Calculated properties

Hf$_2$TiSiO$_8$ in Cmm2, no. 35, under biaxial strain of +1% in the (100) plane; PET-OMat-S (machine-learned potential); energy relative to the unstrained cell 3.859 meV/atom; mean in-plane stress, positive in tension 5.462 GPa
Cr5Te8 in C2/m, +2% biaxial strain in the (001) plane; MACE-MPA-0 (machine-learned potential) (remark: doubtful: it relaxed to a cell whose proportions differ from the given one's by over 8%); energy relative to the unstrained cell 4.753 meV/atom; mean in-plane stress, positive in tension 1.425 GPa
Mg2ZnO3 in I4/mmm, -1.6% uniaxial strain along [100]; SevenNet-0 (machine-learned potential); energy relative to the unstrained cell 1.841 meV/atom; uniaxial stress, positive in tension -3.748 GPa
ordered Al$_{0.25}$Ga$_{0.75}$P in P$\bar{4}$3m, no. 215, under biaxial strain of -1.5% in the (001) plane; GFN1-xTB (tight binding); energy relative to the unstrained cell 3.402 meV/atom; mean in-plane stress, positive in tension -1.678 GPa
TiNiSi$_4$ in R$\bar{3}$m, no. 166, -3% uniaxial deformation along [1$\bar{1}$00]; SevenNet-0 (machine-learned potential); energy relative to the unstrained cell 2.812 meV/atom; uniaxial stress, positive in tension -1.951 GPa
tetragonal Nb$_4$N$_3$, under biaxial strain of +3% in the (100) plane; PET-OMat-S (machine-learned potential); energy relative to the unstrained cell 36.58 meV/atom; mean in-plane stress, positive in tension 14.53 GPa
trigonal Te in P3221, +1% uniaxial strain along [1-100], other dimensions held; r²SCAN+D4; energy relative to the unstrained cell 0.219 meV/atom; uniaxial stress, positive in tension 0.265 GPa
zinc-blende ZnO, under biaxial strain of -3% in the (110) plane; DFT (LDA); energy relative to the unstrained cell 12.38 meV/atom; mean in-plane stress, positive in tension -5.546 GPa
CaBi2SnO6 in R-3, +1.5% biaxial strain in the (0001) plane, other dimensions held; MACE-MPA-0+D3(BJ) (machine-learned potential); energy relative to the unstrained cell 4.931 meV/atom; mean in-plane stress, positive in tension 3.347 GPa
InGaAsSb in Pmm2, no. 25, under biaxial strain of +0.75% in the (010) plane; DFT (r2SCAN); energy relative to the unstrained cell 1.073 meV/atom; mean in-plane stress, positive in tension 0.820 GPa
ordered AlP$_{0.5}$As$_{0.5}$ in P3m1, no. 156, +3% uniaxial deformation along [0001]; GFN1-xTB (tight binding); energy relative to the unstrained cell 6.484 meV/atom; uniaxial stress, positive in tension 3.203 GPa
Ba$_2$BiSbS$_6$ in C2/m, no. 12, +4.5% uniaxial deformation along [100]; SevenNet-0 (machine-learned potential); energy relative to the unstrained cell 6.521 meV/atom; uniaxial stress, positive in tension 1.740 GPa